Calculated properties

hydroxylated monoclinic ZrO2(-111), with 4.5 bridging OH per nm², surface Zr atom (bonded to 7 O, and to F of the adsorbate; 1.5 Å below the adsorbate-free surface's top heavy atom) beside intact adsorbed HF, coverage 0.75 per nm² | r2SCAN+rVV10 (remark: at best metastable, as a reacted form is lower) | Zr-O bond length (min) 2.13 Å | length of the longest zirconium–oxygen bond 2.42 Å | zirconium–fluorine bond distance to the adsorbate 2.26 Å